tin silicide SnSi7 (space group #215)
functional: PET-MAD-S 1.6 (machine-learned potential)
H_V (empirical estimate): 7.086 GPa
polycrystalline longitudinal sound velocity: 6.861 km/s
speed of sound (shear waves, polycrystal): 3.954 km/s
Debye characteristic temperature from elastic data: 467.9 K

scandium aluminum oxide ScAl3O6 (space group #8)
functional: vdW-DF-cx
remark: doubtful
electron effective mass m*: 1.38 mₑ

PbZrO2Se (space group #123)
functional: r²SCAN
m_h* (harmonic average over directions): 0.189 mₑ

ZrSi3CGe3 (space group Pmm2)
functional: GGA-PBE
density of states within about 0.2 eV of the Fermi energy: 0.149 states/eV per atom

Fe-Co-Pt compound FeCo2Pt (space group #8), uniaxial [001] strain of +0.75%
functional: GGA-PBE
largest Co–ligand distance in the first coordination shell: 2.760 Å
average lateral strain: -0.191 %

CsY2CAs (space group #99)
functional: GGA-PBEsol
formation energy per atom: -0.33 eV/atom

rock-salt PbSe (space group Fm-3m)
functional: B3PW91
calculated E_g (direct): 1.114 eV
experiment: smallest direct gap 0.29 eV (rocksalt, 300 K, direct)

cobalt nickel silicide CoNiSi4 (space group #123)
functional: LDA
cell volume per atom: 12.4 Å3/atom

barium titanium tantalum oxide Ba2TiTaO6 (space group #123)
functional: GGA-PBE
cell volume per atom: 13.7 Å3/atom

AuO2 (space group Fm-3m)
functional: PBE+D3(BJ)
cell volume per atom: 11.5 Å3/atom

Al2CO (space group P-6m2), at 6 GPa
functional: GGA-PBEsol
cell volume per atom: 10.2 Å3/atom

Zn-Al compound Zn2Al5 (space group #12), (001) plane strained biaxially by -3%
functional: r²SCAN
calculated E_gap: 0.00 eV

HfGe2TiO8 (space group #65), keeping the HfZr2TiO8 lattice
functional: GGA-PBE
mean NN distance: 2.032 Å
mean bond length between the Ge site and its 6 nearest neighbours: 2.050 Å

CSi2N4 (space group #11)
functional: GFN1-xTB (tight binding)
polycrystalline longitudinal sound velocity: 11.21 km/s
speed of sound (shear waves, polycrystal): 5.900 km/s
Debye characteristic temperature from elastic data: 932.2 K

scandium orthotantalate (ScTaO4) (space group #14)
functional: SevenNet-0 (machine-learned potential)
bulk modulus B_0: 166 GPa

Cd2ZnSeTe2 (space group #156), (10-10) plane strained biaxially by -1.6%
functional: PET-OMAD-S (machine-learned potential)
cell volume per atom: 29.6 Å3/atom

indium copper oxide In3Cu5O4 (space group #8)
functional: GGA-PBE
remark: doubtful
density of states within about 0.4 eV of the Fermi energy: 0.205 states/eV per atom

HfO2 (space group P42/nmc), -3.6% biaxial strain in the (100) plane, other dimensions held
functional: GGA-PBEsol
lowest optical phonon frequency at Γ (imaginary shown as negative): 116.7 cm^-1

HfZrVSe6 (space group P3m1)
functional: LDA
magnetic moment: 0.12 μ_B/atom

Cu2In2SnSb (space group P-4m2)
functional: RPBE
density of states within about 0.2 eV of the Fermi energy: 0.330 states/eV per atom

rock salt scandium(III) nitride (space group #225)
functional: GGA-PBE
polycrystalline Poisson's ratio ν (Hill average): 0.191
polycrystalline longitudinal sound velocity: 9.766 km/s
speed of sound (shear waves, polycrystal): 6.033 km/s
Debye characteristic temperature from elastic data: 877.6 K
experiment: Debye temperature 721 K

indium aluminum antimonide In5AlSb6 (space group #71)
functional: PET-OMat-S (machine-learned potential)
cell volume per atom: 28.0 Å3/atom

Al4P2AsSb (space group R3m)
functional: GGA-PBE
speed of sound (shear waves, polycrystal): 3.491 km/s
Debye characteristic temperature from elastic data: 402.3 K

tungsten titanium silicide WTiSi2 (space group #44)
functional: GGA-PBEsol
largest W–ligand distance in the first coordination shell: 3.086 Å